First-principles data

[r2SCAN] BeCu2SnS4 [I-42m]: unit-cell parameter a = 5.231 Å, c = 10.71 Å, density = 4.342 g/cc, average distance from each atom to its closest neighbor = 2.212 Å
[HSE06] FrRb₂TaO₄ [I4̄2m, #121]: calculated direct gap E_g,dir = 4.834 eV
[MS-B86bl] HfFeIrZn [F4̄3m, #216]: mean atomic volume = 14.5 Å³ per atom
[PET-MAD-S 1.6 (machine-learned potential)] Sr2PdZnN [P4/mmm]: Voigt–Reuss–Hill shear modulus = 36.10 GPa, Hill-averaged Young's modulus = 90.74 GPa, elastic modulus C11 = 114.0 GPa, elastic modulus C12 = 26.99 GPa, elastic modulus C13 = 34.91 GPa, elastic modulus C33 = 142.2 GPa
[r2SCAN] ScIrRhGa [F4̄3m, #216] (remark: without LO-TO splitting): ω_max(Γ) = 278 cm^-1
[PBEsol] YCoH6 [R-3m]: electron band mass = 0.69 mₑ
[PBEsol] TiTaCr₄ [F4̄3m, #216], +2% equibiaxial strain in (110), other strain components zero: electronic density of states near the Fermi level (within about 0.2 eV) = 0.655 states/eV per atom, strain energy per atom = 16.90 meV per atom, average in-plane stress (tensile positive) = 9.837 GPa
[MACE-MPA-0 (machine-learned potential)] CdZn2In2O6 [R3m]: K_0 = 124 GPa